| crystal | case | method | remark | C_Q (e²qQ/h) of ¹⁷O [MHz] |
|---|---|---|---|---|
| am-InGaZnO4 | O atom (bonded to 2 In and 2 Zn; 3.17 Å from the defect) at interstitial H (charge +1; as a hydroxyl; nearest metals Ga at 2.5 Å, In at 2.7 Å, In at 2.8 Å, Ga at 3.1 Å and In at 3.1 Å) | HSE06 on r2SCAN geometries | such values missed their lab check; a learned potential made the glass | -3.43 |